Simulation summary

GaB$_3$N$_2$P$_2$, sheet, uniaxial strain of -1% in the sheet plane, transverse to the shortest primitive vector | HSE06 | lattice constant a 3.061 Å | lattice constant b 5.197 Å | mean distance to the nearest neighbour 1.612 Å | height between the outermost atoms 3.414 Å | shortest distance from N to its first shell of neighbours 1.376 Å | longest distance from N to its first shell of neighbours 1.418 Å
ZrCuAl [Imma] | PBEsol | lattice constant a 5.078 Å | lattice constant b 5.223 Å | lattice constant c 7.189 Å | density 6.332 g/cm³ | mean distance to the nearest neighbour 2.695 Å
In$_3$GaPAs$_3$ [P3m1], (0001)-plane biaxial strain: +1.5% | r2SCAN | lattice constant a 4.258 Å | lattice constant c 13.74 Å | density 5.157 g/cm³ | mean distance to the nearest neighbour 2.559 Å | shortest distance from P to its first shell of neighbours 2.564 Å | longest distance from P to its first shell of neighbours 2.590 Å
Ag$_2$CuInS$_4$ [I$\bar{4}$2m] | r2SCAN | lattice constant a 5.461 Å | lattice constant c 11.76 Å | density 4.948 g/cm³ | mean distance to the nearest neighbour 2.345 Å | shortest distance from Ag to its first shell of neighbours 2.489 Å | longest distance from Ag to its first shell of neighbours 2.489 Å